DFT-r2SCAN gives Cr$_{3}$Ti$_{3}$O$_{8}$ [R-3m] a V/N of 11.0 Å3/atom.